W2Nb2O11 (space group R-3m) by DFT-LDA -> theoretical smallest direct gap 2.280 eV